Crystal  Symmetry  System  Method  Remark  Result
orthorhombic EuRuIrGe2  F222  -  HSE06  -  mean atomic volume 19 Å3/atom
triclinic RbVOBrCl3  P1  -  PBEsol  doubtful  static dielectric constant κ 7
monoclinic Ca2Pt2Ga  C2/m  -  r2SCAN  -  average DOS within approximately ±0.4 eV of the Fermi level 0.403 states/eV per atom; largest normal-mode wavenumber at the simulation cell's Brillouin-zone center 235.4 1/cm
orthorhombic Ti5Ga  Cmmm  +1% uniaxial strain along [001]  SevenNet-0 (machine-learned potential)  doubtful: it relaxed to a cell whose proportions differ from the given one's by over 8%  E_strain 0.152 meV atom⁻¹; uniaxial stress (tension positive) 0.283 GPa